Calculated properties

We ran r2SCAN+rVV10 on rescaled rev-vdW-DF2 geometries on Br substituting for one Mo atom at a depth of 4.6 Å in Mo(100) (remark: the same calculation in rev-vdW-DF2 missed its lab check on pure metals) and found that its substitution energy of Br for Mo (Br referenced to gas-phase HBr minus ½ H2, Mo to solid Mo) is 4.43 eV.
We ran r2SCAN+rVV10 on rescaled rev-vdW-DF2 geometries on Mg in place of one Si atom 0.6 Å below the Si-terminated C54-TiSi2(111) surface (axes a < b < c, Mg relaxes off the site) (remark: the same calculation in rev-vdW-DF2 missed its lab check on pure metals; the clean surface is partly reconstructed) and found that its ΔE_sub (Mg from Mg(s), Si to Si(s)) is 0.74 eV and its energy of segregation from the corresponding site 4.4 Å deep to this site (negative if favorable) is -0.64 eV.
When a single Ag_Si defect 2.5 Å beneath the Si-terminated t-MoSi2(112) surface is calculated with rev-vdW-DF2 (remark: this method missed its lab check on pure metals), the ΔE_sub (Ag from Ag(s), Si to Si(s)) is 2.78 eV and the energy of segregation from the corresponding site 4.4 Å deep to this site (negative if favorable) is -0.14 eV.
We ran r2SCAN+rVV10 on rescaled rev-vdW-DF2 geometries on the N_Ni defect 0.3 Å beneath the Ni/Si-terminated (111) surface of NiSi (indexed with b < a < c, N off-site after relaxation) (remark: the same calculation in rev-vdW-DF2 missed its lab check on pure metals) and found that its energy to replace one nickel atom with nitrogen, referred to gaseous NH3 less 3/2 H2 and to ferromagnetic solid nickel is 1.14 eV and its energy of segregation from the corresponding site 4.0 Å deep to this site (negative if favorable) is -1.31 eV.